crystal, system, theory, remark, standard Gibbs energy change at 25 °C [kJ/mol]
"aqueous conversion of [Cu(C4H4O6)(H2O)3] (octahedral, doublet, ligand bound by 1 alcohol OH and 2 carboxyl O, protonated at alcohol O and coordinated alcohol O) to [Cu(C4H4O6)(H2O)2] (square pyramidal, doublet, ligand bound by 1 alcohol OH and 2 carboxyl O, protonated at alcohol O and coordinated alcohol O)", "balanced by liquid water; ligand, in any protonation state: L-tartrate", r²SCAN-D4/SMD//B3LYP-D4 with no outer waters, not checked against measurements, 2.8
"aqueous conversion of [ZrF3(OH)(H2O)4] (dodecahedral, singlet) to [ZrF3(OH)(H2O)2] (octahedral, singlet)", reaction balanced with liquid water, ωB97M-V/SMD//B3LYP-D4 with no outer waters, not checked against measurements, -27.0
"the aqueous conversion of [Mg(NH3)(H2O)5]²⁺ (octahedral, singlet) to [Mg(NH3)(H2O)4]²⁺ (trigonal bipyramidal, singlet)", balanced by liquid water, r²SCAN-D4/SMD//B3LYP-D4 with no outer waters, not checked against measurements, 18.3
"aqueous conversion of [NiCl3(OH)(H2O)]²⁻ (distorted trigonal bipyramidal, triplet) to [NiCl3(OH)(H2O)2]²⁻ (octahedral, triplet)", reaction balanced with liquid water, PBE0-D3(BJ)/SMD//B3LYP-D4 with no outer waters, not checked against measurements; a species may have a lower form, 21.7
"the aqueous conversion of [Ce(OH)(H2O)7]²⁺ (dodecahedral, doublet) to [Ce(OH)(H2O)6]²⁺ (pentagonal bipyramidal, doublet)", balanced by liquid water, PBE0-D3(BJ)/SMD//B3LYP-D4 with no outer waters, not checked against measurements, -3.7
"aqueous conversion of [WO2F2(H2O)2] (distorted octahedral, singlet) to [WOF2(OH)2(H2O)] (octahedral, singlet)", reaction balanced with liquid water, r²SCAN-D4/SMD//B3LYP-D4 with no outer waters, not checked against measurements, 0.8
"aqueous conversion of [Co(CH3O3S)(H2O)5]⁺ (octahedral, quartet, ligand bound by 1 sulfuryl O) to [Co(CH3O3S)(H2O)4]⁺ (octahedral, quartet, ligand bound by 2 sulfuryl O)", "balanced by liquid water; ligand, in any protonation state: methanesulfonate", ωB97M-V/SMD//B3LYP-D4 with no outer waters, not checked against measurements, 14.4
"aqueous conversion of [Si(C2H2O3)(OH)2(H2O)] (trigonal bipyramidal, singlet, ligand bound by 1 alcohol O and 1 carboxyl O) to [Si(C2H3O3)(OH)3] (tetrahedral, singlet, ligand bound by 1 alcohol O, protonated at carboxyl O)", "balanced by liquid water; ligand, in any protonation state: glycolate", ωB97M-V/SMD//B3LYP-D4 with no outer waters, not checked against measurements, -13.3
"aqueous conversion of [Zn(C4H4O5)(H2O)5] (octahedral, singlet, ligand bound by 1 carboxyl O, protonated at alcohol O) to [Zn(C4H4O5)(H2O)3] (octahedral, singlet, ligand bound by 1 alcohol OH and 2 carboxyl O, protonated at coordinated alcohol O)", "balanced by liquid water; ligand, in any protonation state: L-malate", ωB97M-V/SMD//B3LYP-D4 with 12 explicit outer waters and a learned potential's vibrations, not checked against measurements; unsure by about 10 kJ/mol, 16.0
"the aqueous conversion of [Ru(C2H7NO)2(H2O)2]³⁺ (octahedral, doublet, ligand bound by 2 alcohol OH and 2 amine N, protonated at coordinated alcohol O ×2) to [Ru(C2H6NO)(C2H8NO)(H2O)3]³⁺ (octahedral, doublet, ligand bound by 1 alcohol O, 1 alcohol OH and 1 amine N, protonated at amine N and coordinated alcohol O)", "balanced by liquid water; ligand, in any protonation state: ethanolamine", ωB97M-V/SMD//B3LYP-D4 with no outer waters, not checked against measurements, 15.9
"aqueous conversion of [TiO(HPO4)(H2O)4] (distorted octahedral, singlet, ligand bound by 1 phosphoryl O, protonated at phosphoryl O) to [Ti(HPO4)(OH)2(H2O)2] (octahedral, singlet, ligand bound by 2 phosphoryl O, protonated at phosphoryl O)", "balanced by liquid water; ligand, in any protonation state: phosphate", r²SCAN-D4/SMD//B3LYP-D4 with no outer waters, not checked against measurements, -14.0
"the aqueous conversion of [NbO(C2H6O7P2)(OH)(H2O)2] (distorted octahedral, singlet, ligand bound by 2 phosphoryl O, protonated at alcohol O and phosphoryl O ×2) to [Nb(C2H6O7P2)(OH)3(H2O)] (octahedral, singlet, ligand bound by 2 phosphoryl O, protonated at alcohol O and phosphoryl O ×2)", "balanced by liquid water; ligand, in any protonation state: 1-hydroxyethane-1,1-diphosphonate", PBE0-D3(BJ)/SMD//B3LYP-D4 with no outer waters, not checked against measurements, 9.9
"the aqueous conversion of [Cu(C5H7NO4)(H2O)3] (square pyramidal, doublet, ligand bound by 1 amine N and 1 carboxyl O) to [Cu(C5H7NO4)(H2O)] (square planar, doublet, ligand bound by 1 amine N and 2 carboxyl O)", "balanced by liquid water; ligand, in any protonation state: L-glutamate", r²SCAN-D4/SMD//B3LYP-D4 with no outer waters, not checked against measurements, 7.5
"aqueous conversion of [Cd(C2H6O7P2)(H2O)4] (octahedral, singlet, ligand bound by 2 phosphoryl O, protonated at alcohol O and phosphoryl O ×2) to [Cd(C2H6O7P2)(H2O)5] (octahedral, singlet, ligand bound by 1 phosphoryl O, protonated at alcohol O and phosphoryl O ×2)", "balanced by liquid water; ligand, in any protonation state: 1-hydroxyethane-1,1-diphosphonate", r²SCAN-D4/SMD//B3LYP-D4 with no outer waters, not checked against measurements, 10.6
"aqueous conversion of [NiCl2(H2O)4]⁺ (octahedral, doublet) to [NiCl2(H2O)3]⁺ (square pyramidal, quartet)", reaction balanced with liquid water, ωB97M-V/SMD//B3LYP-D4 with no outer waters, not checked against measurements; spin-contaminated, 42.9
"aqueous conversion of [VO2(C4H6O6)(H2O)3]⁺ (distorted octahedral, singlet, ligand bound by 1 carboxyl O, protonated at alcohol O ×2 and carboxyl O ×2) to [VO(C4H5O6)(OH)(H2O)2]⁺ (octahedral, singlet, ligand bound by 1 alcohol O and 1 carboxyl O, protonated at alcohol O and carboxyl O ×2)", "balanced by liquid water; ligand, in any protonation state: L-tartrate", r²SCAN-D4/SMD//B3LYP-D4 with no outer waters, not checked against measurements, -26.0